Simulation summary

Compound, Symmetry, Functional, Result
Ti2CuSn, P4/mmm, PET-OMat-S (machine-learned potential), bulk modulus B 111 GPa
Fr2LuAgBr6, Fm-3m, B3PW91, calculated band gap Eg 4.6 eV
WRh2Ni, I4/mmm, r2SCAN meta-GGA, average volume per atom 13 Å^3/atom
LaZnAl2Si, I4mm, MACE-MPA-0 (machine-learned potential), average volume per atom 20 Å^3/atom